Computed values

At the r²SCAN-L level, tantalum replacing titanium in TiCu2 (Fd-3m, #227) (sublattice concentration 1/8) (remark: doubtful) shows a cell spin magnetic moment of 13.84 μ_B.
At the r²SCAN+SOC level, the (10-11) surface of CaZn2Bi2 (P-3m1) (3.5 Å film) shows a surface energy of 0.4 J/m2.
According to r2SCAN meta-GGA, a neutral zinc vacancy defect (14-fold site) in YCo2Zn10 (C2/m, #12) (periodic cell with 26 atoms) has a density of states within about 0.4 eV of the Fermi energy of 0.391 states/eV per atom, a DOS spin polarization near E_F of -7.70 %, a cell spin magnetic moment of 6.027 μ_B and a maximum spin magnetic moment on a single atom of 1.652 μ_B.
According to r2SCAN meta-GGA, Hg2Mo2Ni3Ir (I4mm) has a transverse acoustic velocity v_T in polycrystalline form of 2.200 km s⁻¹ and a Debye temperature derived from elastic moduli of 300.9 K.